Computed values

Au3BiIn (P21/m, monoclinic)
functional: r²SCAN
optical reflectivity R at 450 nm: 68 %
optical reflectivity R at 550 nm: 70 %
optical reflectivity R at 633 nm: 71 %
optical reflectivity R at 650 nm: 71 %

Li2AcPuF8 (I-4)
functional: r²SCAN+U
computed energy band gap: 1.96 eV

GaNbO6Sr2 (Fm-3m, cubic)
functional: r²SCAN
volume per atom: 12.3 Å³ per atom

Mg14ScY (P4/mmm, tetragonal)
functional: r²SCAN
unscreened plasma energy of the conduction electrons: 4.64 eV
minimum unscreened plasma energy over polarizations: 4.02 eV
lowest plasmon energy: 11.11 eV
plasmonic quality factor −ε1/ε2 at 633 nm: 1.1
solar absorptance of an opaque sample: 24 %
T_vis of a 10 nm film: 24 %

C4H17MnN3O10S (P-1, triclinic)
functional: r²SCAN+U+rVV10 shifted to the HSE06 gap
n(589 nm) at 9° from the a axis: 1.50
principal refractive index at 589 nm (25° from b): 1.63
refractive index n for 589 nm light polarised at 31° to the c axis: 1.71

CoSe4V2 (C2/m, monoclinic)
functional: r²SCAN
G: 43.7 GPa
Young's modulus E: 109 GPa
Poisson's ratio: 0.24
density: 5.99 g/cm³
incompressibility K: 70.2 GPa
elastic anisotropy (universal index): 0.41

Ag2Al13 (P-1, triclinic)
functional: r²SCAN
wavelength of the dip in R(λ): 600 nm
reflectance at the local minimum of the reflection spectrum: 83 %

Ca3Au2Si3 (Cmcm)
functional: r²SCAN
optical reflectivity R at 450 nm: 46 %
optical reflectivity R at 550 nm: 49 %
optical reflectivity R at 633 nm: 45 %
optical reflectivity R at 650 nm: 45 %

CNiPtSc2 (P4/mmm, tetragonal)
functional: r²SCAN
imaginary dielectric function ε2 (interband only) at 0.5 eV: 40
imaginary dielectric function ε2 (interband only) at 0.75 eV: 25
imaginary dielectric function ε2 (interband only) at 1 eV: 29
imaginary dielectric function ε2 (interband only) at 1.25 eV: 27
imaginary dielectric function ε2 (interband only) at 1.5 eV: 19
imaginary dielectric function ε2 (interband only) at 2 eV: 15

Cs2NbS2Se (C2/m, monoclinic)
functional: r²SCAN+rVV10
heat of formation: -1.42 eV per atom

IrRh2Zr3 (Cmmm, orthorhombic)
functional: r²SCAN
optical reflectivity R at 450 nm: 35 %
optical reflectivity R at 550 nm: 37 %
optical reflectivity R at 633 nm: 55 %
optical reflectivity R at 650 nm: 56 %

CaPd4Sr2Zn3 (P-4m2, tetragonal)
functional: r²SCAN
volume per atom: 21.2 Å³ per atom

Ta2Se9 (P-1)
functional: r²SCAN+rVV10
C11: 45.3 GPa
C12: 14.4 GPa
C13: 17.7 GPa
C22: 35.9 GPa
C23: 21.7 GPa
C33: 43.8 GPa

HfCo6Ga5 (Cmmm)
functional: r²SCAN
ρλ product along the least favorable axis: 48.8 ×10⁻¹⁶ Ω m²

RbWF6 (P-1)
functional: r²SCAN+U
G: 9.4 GPa
Young's modulus E: 23.9 GPa
Poisson's ratio: 0.27
density: 4.94 g/cm³
incompressibility K: 17.5 GPa
elastic anisotropy (universal index): 1.4

ordered Ta0.5Nb0.5Pd (P4/mmm, tetragonal)
functional: r²SCAN
DOS at EF with SOC: 0.75 per eV per atom